Computed values

DFT (r2SCAN) gives tetragonal LaPtAl3 (I4mm) a N(E_F) with SOC of 0.47 per eV per atom and a cohesive energy with SOC of 4.87 eV atom⁻¹.
DFT (r2SCAN) predicts that tetragonal Ca2YGaO (P4/mmm) has an electron occupation of the 4d subshell per yttrium atom of 1.9, a centre of gravity of the occupied Y 4d states with respect to the Fermi energy of -2.34 eV, an electron occupation of the 4s subshell per gallium atom of 1.4, a centre of gravity of the occupied Ga 4s states with respect to the Fermi energy of -5.91 eV, an electron occupation of the 4p subshell per gallium atom of 3.3 and a centre of gravity of the occupied Ga 4p states with respect to the Fermi energy of -1.34 eV.
r2SCAN+rVV10 predicts that CsI2 (I4/mmm) has a formation energy of -1.20 eV atom⁻¹.
hybrid DFT (HSE06) gives triclinic HgGa2Se3S (P1) a calculated E_g^dir of 2.05 eV, a calculated SOC-corrected band gap of 1.95 eV and a calculated smallest direct gap including spin–orbit coupling (SOC) of 1.95 eV.
DFT (r2SCAN) gives Ca5AgSn4 (P4/mmm) a formation energy of -0.61 eV atom⁻¹.
DFT (r2SCAN) predicts that triclinic Cu3ZnF8 (P1) has a B_0 of 44 GPa.
DFT (r2SCAN) gives rhombohedral Na2SrGeS4 (R3c) a principal EFG component V_zz at the Sr site of 2.50 ×10²¹ V/m², an asymmetry parameter of the electric field gradient at Sr of 0.30, a magnitude of C_Q(Sr) of 18.4 MHz, a highest-frequency Sr NQR line of 3.05 MHz, a principal EFG component V_zz at the Ge site of -1.87 ×10²¹ V/m² and an asymmetry parameter of the electric field gradient at Ge of 0.38.
r2SCAN+rVV10 predicts that rhombohedral La8P3S5 (R-3m) has an electron occupation of the 5d subshell per lanthanum atom of 2.0, an electron occupation of the 4f subshell per lanthanum atom of 0.2, a centre of gravity of the occupied La 4f states with respect to the Fermi energy of -2.50 eV, an electron occupation of the 3p subshell per phosphorus atom of 3.7, a centre of gravity of the occupied P 3p states with respect to the Fermi energy of -2.66 eV and an electron occupation of the 3p subshell per sulfur atom of 4.5.
DFT (r2SCAN) gives double perovskite Sr2TbRuO6 an average spin moment m_s per Ru site including the moments it induces of 2.92 μB.
r2SCAN+rVV10 predicts that monoclinic Cs2GeSe4 (C2/m) has an average Bader volume per Cs atom of 39.3 Å3, an average Bader volume per Ge atom of 15.9 Å3 and an average Bader volume per Se atom of 38.0 Å3.
DFT (r2SCAN) predicts that tetragonal Y5Ir2Pd (I4/mcm) has an Y 4d contribution to N(E_F) in states per eV per Y atom of 1.00, an Ir 5d contribution to N(E_F) in states per eV per Ir atom of 0.23 and a Pd 4d contribution to N(E_F) in states per eV per Pd atom of 0.17.
hybrid DFT (HSE06) predicts that monoclinic MnP3O9 (manganese tris(metaphosphate)) (Cc) has a calculated bandgap of 3.23 eV.